DFT results

Calculations on BiNbLi2O6 in R3, rhombohedral (R3-type order, 50% pairs of dissimilar atoms) with MACE-MPA-0+D3(BJ) (machine-learned potential) yield a configurational energy relative to the ordered R3 structure containing 46% unlike pairs of 73.72 meV/atom.

With PBEsol0, we obtain for Sn2ZnCdO6 in R3, rhombohedral (R3-type order, 23% pairs of dissimilar atoms) (remark: doubtful: it includes the strain energy of another functional's geometry) a configurational energy relative to the ordered R3 structure containing 46% unlike pairs of 77.64 meV/atom.

Calculations on AlInSc2O6 in R3, rhombohedral (R3-type order, 23% pairs of dissimilar atoms) with DFT-LDA yield a configurational energy relative to the ordered R3 structure containing 46% unlike pairs of 13.32 meV/atom.